DFT results

an isolated antimony atom adsorbed on the graphene basal plane was studied in r²SCAN+rVV10, where its distance to the nearest C atom (at the easiest hop's saddle) equals 3.69 Å, its height above the clean surface's outermost atom (at the easiest hop's saddle) equals 3.62 Å, its Bader charge (at the easiest hop's saddle) equals 0.02 e and its magnitude of its Hirshfeld spin moment (at the easiest hop's saddle) equals 2.86 μB.

one adsorbed Mn atom on the bare (100) surface of TaC was studied in r²SCAN+rVV10, where its distance to the nearest C atom (at its lowest site) equals 2.02 Å, its height above the clean surface's outermost atom (at its lowest site) equals 1.96 Å, its Bader charge (at its lowest site) equals 0.29 e and its magnitude of its Hirshfeld spin moment (at its lowest site) equals 4.70 μB.